First-principles data

- TlLi₂PO₄ (I-42m, no. 121): AFQMC cohesive energy 4.689 eV/atom